LAK on r2SCAN geometries run on amorphous InGaZnO₄ quenched at 270 K/ps, Zn atom (bonded to 4 O at 1.92 to 2.07 Å), non-defective cell, melt-quench realization 8 (remark: such values missed their lab check; a learned potential made the glass; the sign means little, as η is near 1) finished: zinc-67 quadrupolar coupling C_Q = 20.8 MHz
r2SCAN with semicore states run on amorphous mixed oxide of indium, gallium and zinc in the atomic proportions 2:1:2, Zn atom (bonded to 4 O at 1.95 to 1.99 Å), non-defective cell, melt-quench realization 1 (remark: such values missed their lab check; a learned potential made the glass) finished: zinc-67 quadrupolar coupling C_Q = -10.9 MHz
r2SCAN with semicore states run on amorphous mixed oxide of indium, gallium and zinc in the atomic proportions 1:1:4, Zn atom (bonded to 4 O at 1.93 to 2.02 Å), non-defective cell, melt-quench realization 1 (remark: such values missed their lab check; a learned potential made the glass) finished: zinc-67 quadrupolar coupling C_Q = 21.8 MHz
r2SCAN with semicore states run on amorphous mixed oxide of indium, gallium and zinc in the atomic proportions 4:2:3, Zn atom (bonded to 4 O at 1.92 to 2.08 Å), non-defective cell, melt-quench realization 1 (remark: such values missed their lab check; a learned potential made the glass; the sign means little, as η is near 1) finished: zinc-67 quadrupolar coupling C_Q = 21.3 MHz
r2SCAN run on amorphous mixed oxide of indium, gallium and zinc in the atomic proportions 10:1:1, Zn atom (bonded to 4 O; to 5 O without the defect; 2.56 Å from the defect) at an O vacancy holding two H (charge +2; as one H on metal and a hydroxyl; the missing O was bonded to 3 In and 1 Zn; nearest metals In at 1.9 Å, In at 2.3 Å, Zn at 2.6 Å, In at 2.8 Å and In at 3.4 Å) (remark: such values missed their lab check; a learned potential made the glass) finished: zinc-67 quadrupolar coupling C_Q = 38.1 MHz, η (EFG) = 0.13
HSE06 on r2SCAN geometries run on amorphous mixed oxide of indium, gallium and zinc in the atomic proportions 3:1:2, Zn atom (bonded to 3 O; to 4 O without the defect; 2.37 Å from the defect) at an O vacancy (charge 0; the missing O was bonded to 1 In, 1 Ga and 2 Zn; nearest metals Ga at 1.8 Å, Zn at 1.9 Å, Zn at 2.4 Å, In at 2.5 Å and In at 3.4 Å) (remark: such values missed their lab check; a learned potential made the glass) finished: zinc-67 quadrupolar coupling C_Q = 51.0 MHz
r2SCAN run on non-crystalline In-Zn oxide of metal composition In:Zn = 1:3, Zn atom (neighbours O at 1.90, 1.95, 2.03 and 2.13 Å; nearest metal Zn at 2.71 Å; 2.55 Å from the defect) at interstitial H (charge +1; as a hydroxyl; nearest metals Zn at 2.5 Å, Zn at 2.5 Å, Zn at 2.6 Å, Zn at 2.6 Å and Zn at 2.6 Å) (remark: such values missed their lab check; a learned potential made the glass; includes a lasting rearrangement of the glass) finished: zinc-67 quadrupolar coupling C_Q = -26.9 MHz, η (EFG) = 0.85
HSE06 on r2SCAN geometries run on amorphous mixed oxide of indium, gallium and zinc in the atomic proportions 1:3:6, Zn atom (bonded to 4 O; 3.31 Å from the defect) at an O vacancy holding one H (charge +1; as H on metal; the missing O was bonded to 2 Ga and 2 Zn; nearest metals Ga at 1.9 Å, Zn at 2.1 Å, Zn at 2.5 Å, Ga at 3.0 Å and Zn at 3.1 Å) (remark: such values missed their lab check; a learned potential made the glass) finished: zinc-67 quadrupolar coupling C_Q = 25.5 MHz
r2SCAN with semicore states run on amorphous mixed oxide of indium, gallium and zinc in the atomic proportions 2:1:3, Zn atom (bonded to 4 O at 1.92 to 1.98 Å), non-defective cell, melt-quench realization 1 (remark: such values missed their lab check; a learned potential made the glass) finished: zinc-67 quadrupolar coupling C_Q = 12.3 MHz
r2SCAN run on non-crystalline In-Zn oxide of metal composition In:Zn = 1:2, Zn atom (bonded to 4 O; 3.30 Å from the defect) at interstitial H (charge -1; as a hydroxyl; nearest metals Zn at 2.5 Å, Zn at 2.5 Å, In at 2.5 Å, Zn at 2.6 Å and Zn at 2.8 Å) (remark: such values missed their lab check; a learned potential made the glass; metals trap two of the electrons, and in HSE06 such forms are almost never as stable as charge +1) finished: zinc-67 quadrupolar coupling C_Q = -7.5 MHz, η (EFG) = 0.45
HSE06 on r2SCAN geometries run on non-crystalline Ga-Zn oxide of metal composition Ga:Zn = 2:1, Zn atom (bonded to 4 O; 3.71 Å from the defect) at interstitial H (charge +1; as a hydroxyl; nearest metals Ga at 2.4 Å, Zn at 2.5 Å, Ga at 2.7 Å, Ga at 2.8 Å and Zn at 2.8 Å) (remark: such values missed their lab check; a learned potential made the glass) finished: zinc-67 quadrupolar coupling C_Q = -30.3 MHz
LAK on r2SCAN geometries run on amorphous In-Ga-Zn oxide (In:Ga:Zn = 1:3:2), Zn atom (bonded to 4 O; 3.35 Å from the defect) at interstitial H (charge -1; as H on metal; nearest metals Ga at 1.5 Å, Zn at 2.6 Å, Ga at 3.0 Å, Ga at 3.0 Å and Ga at 3.1 Å) (remark: such values missed their lab check; a learned potential made the glass; usually not the lowest form at this charge) finished: zinc-67 quadrupolar coupling C_Q = 21.7 MHz
r2SCAN run on non-crystalline In-Zn oxide of metal composition In:Zn = 1:5, Zn atom (bonded to 4 O; 3.56 Å from the defect) at an O vacancy (charge +2; the missing O was bonded to 4 Zn; nearest metals Zn at 1.9 Å, Zn at 2.3 Å, Zn at 2.3 Å, Zn at 2.6 Å and Zn at 3.1 Å) (remark: such values missed their lab check; a learned potential made the glass) finished: zinc-67 quadrupolar coupling C_Q = -16.7 MHz, η (EFG) = 0.88
LAK on r2SCAN geometries run on non-crystalline In-Zn oxide of metal composition In:Zn = 1:1, Zn atom (bonded to 4 O at 1.94 to 2.04 Å), non-defective cell, melt-quench realization 4 (remark: such values missed their lab check; a learned potential made the glass) finished: zinc-67 quadrupolar coupling C_Q = 16.1 MHz
LAK on r2SCAN geometries run on non-crystalline In-Zn oxide of metal composition In:Zn = 2:1, Zn atom (bonded to 4 O; 3.45 Å from the defect) at an O vacancy (charge 0; the missing O was bonded to 2 In and 2 Zn; nearest metals In at 1.7 Å, Zn at 2.2 Å, In at 2.4 Å, Zn at 2.6 Å and Zn at 3.3 Å) (remark: such values missed their lab check; a learned potential made the glass) finished: zinc-67 quadrupolar coupling C_Q = 33.2 MHz
HSE06 on r2SCAN geometries run on amorphous mixed oxide of indium, gallium and zinc in the atomic proportions 5:1:6, Zn atom (bonded to 4 O at 1.91 to 1.99 Å) (the higher in coupling of 2 such), non-defective cell, melt-quench realization 2 (remark: such values missed their lab check; a learned potential made the glass) finished: zinc-67 quadrupolar coupling C_Q = -12.8 MHz